Computed values

A Ru atom (in a molecule with no bond to the surface; bonded to 10 C) of intact adsorbed Ru(EtCp)2 on amorphous InGaZnO₄ with 6.9 OH groups/nm² (adsorbed at an areal density of 0.86/nm²) was studied in HSE06 ΔSCF on r²SCAN+rVV10 geometries (remark: its lab check passed, but had no case like this; one small patch, and a learned potential made the glass; the surface is metastable, as it has a lower form; its calibration, in a metal, may not carry over; less sure for a transition metal in a compound), where its Ru 3d5/2 binding energy (referenced to the vacuum level of the adsorbate-free surface, calibrated to one measured line) equals 285.21 eV.
polar orthorhombic Hf₀.₅Zr₀.₅O₂ with Ce substituting for 6.25% of the cations (ε_xx = ε_yy = +2% referred to the polar phase's (001) plane, this phase's own lowest-energy orientation, one SQS realization, Hf₁₅Zr₁₅Ce₂O₆₄) was studied in HSE06 on r²SCAN+rVV10 geometries (remark: not checked against measurements), where its ΔE vs. polar Pca21 film equals -11.6 meV per formula unit.